According to RPBE//rev-vdW-DF2, the reaction Ru(CH2CHCHCH2)(PhEt)* → Ru(CH2CHCHCH)(PhEt)* + H* on Ru(10-15) precovered with 11.8 H per nm² (1.69 nm² cell, PhEt: ethylbenzene) (remark: an adsorbate's ring lies on the surface, and has nearly left its metal; the barrier may be too low, as DFT didn't follow the whole path) has an activation barrier relative to the adsorbed reactant of 0.69 eV.

At the RPBE//rev-vdW-DF2 level, the reaction Si3H8* → SiH3SiHSiH3* + H* on Si-terminated C54-TiSi2(111) precovered with 3.9 (Cp) per nm² (1.82 nm² cell) (remark: it may split as it lands; the layer has a lower arrangement that the search missed; the surface itself rearranges; the layer rearranges into a higher form than its reference, and a lower one may exist; the barrier may be too low, as DFT didn't follow the whole path; the reactant is unbound in this method, so this means little) shows an activation barrier relative to the adsorbed reactant of 2.62 eV.

At the RPBE//rev-vdW-DF2 level, the elementary step MoO2Br2* → MoOBr2* + O* on B-covered Mo(321) with 16.2 preadsorbed B atoms per nm² (1.11 nm² surface supercell) (remark: it may split as it lands; the barrier may be too high, as the path starts above the reactants' lowest state; the surface itself rearranges; the layer rearranges into a higher form than its reference, and a lower one may exist; the search may have missed a lower arrangement of the layer; a lower path, on which other bonds change too, may exist; further bonds break past the saddle) shows an activation barrier relative to the adsorbed reactant of 1.42 eV.

According to RPBE//rev-vdW-DF2, H2* → 2 H* on aluminum/scandium-terminated Al3Sc(111) precovered with 4.3 N(CH3)2* per square nanometre (1.16 nm² surface supercell) has an activation barrier relative to the adsorbed reactant of 0.60 eV, a reverse activation energy relative to the separately adsorbed products of 0.84 eV and a transition-state level on the energy profile, with the gas-phase reactant as zero of 0.51 eV.

At the optB88-vdW//rev-vdW-DF2 level, HCOOH* → CHOH* + O* on Rh(111) precovered with 3.0 PF3/nm² (1.01 nm² surface supercell) (remark: the same calculation in rev-vdW-DF2 missed its lab check on clean surfaces' barriers; the barrier may be too high, as the path starts above the reactants' lowest state) shows an activation barrier relative to the adsorbed reactant of 1.05 eV.

According to r²SCAN+rVV10//rev-vdW-DF2, SiF* → F* + Si* on Ir(100) (remark: the same calculation in rev-vdW-DF2 missed its lab check) has an activation barrier relative to the adsorbed reactant of 2.51 eV.

At the optB88-vdW//rev-vdW-DF2 level, the reaction Zr(CH2)(CH3)Cp2* → Zr(CH3)Cp2* + CH2* on Si-terminated ZrSi2(021) (axes c < a < b) (remark: the same calculation in rev-vdW-DF2 missed its lab check) shows an activation barrier relative to the adsorbed reactant of 0.46 eV.

At the RPBE//rev-vdW-DF2 level, breakdown of SiCl2CH3 already adsorbed on Co/Si-terminated CoSi2(110) into CH3* and SiCl2* shows an activation barrier relative to the adsorbed reactant of 1.06 eV.